1. Pb₃O₂Br₂ [Pnma, No. 62]: r2SCAN+rVV10 incompressibility 28 GPa
2. WOs [Pmma, No. 51]: DFT-r2SCAN magnetic moment per atom 0.00 μ_B/atom
3. VCrAlGe [F-43m]: DFT-r2SCAN mean linear thermal expansion coefficient at room temperature within the full quasi-harmonic approximation (r2SCAN) 15.8 ppm/K, r²SCAN fraction of the positive part of CTE(300 K) compensated by modes with γi < 0 0.00 %
4. Y₉HgTaMo₅O₃₂ [P2, No. 3], temperature: 300: DFT-r2SCAN lattice thermal conductivity along the c axis at room temperature (BTE, r2SCAN) 1.71 W/mK